crystal  symmetry  system  functional  calculated max. energy gap near EF [eV]  calculated energy gap between occupied and unoccupied states [eV]
Mg5ZnO6  R32  P substituting for O (site 1 of 3), 1 in 24  r2SCAN meta-GGA  1.353  0.852
CaIrO3-type ZnNaF₃  -  neutral H interstitial, 30-atom cell  PBEsol+D3(BJ)  3.727  0.000
ScGaN2  Cm  -  DFT (PBEsol)  1.812  1.812
ScMg₂SbO₆  R3, no. 146  -  HSE06 hybrid DFT  5.697  5.697
Cd₄MgSeTe₄  Cm, no. 8  -  HSE06 hybrid DFT  1.363  1.363
HfZnMgO₄  Imma, no. 74  S dopant on an O site (next to 2 Hf, 1 Mg and 1 Zn), 1 in 16  DFT (PBEsol)  2.416  2.416
HgCs₂F₄  I4/mmm, no. 139  -  DD-r²SCANH  5.975  5.975
Bi₂ZnO₄  C2/m, no. 12  Ge dopant on a Bi site, 1 in 8  r2SCAN meta-GGA  1.180  1.180